Ca4CN4 in No. 62, point defect Ca(i), in the growth limit that most favours this defect by r2SCAN with HSE06 band edges (remark: further charges may be stable) -> formation energy at the VBM for charge state +2 0.09 eV
α-Mg2V2O7 in P21/c, V vacancy, site 4e at 0.36 0.74 0.03, in the growth that favours it most by r2SCAN with HSE06 band edges (remark: further charges may be stable) -> formation energy at the VBM for charge state +3 2.16 eV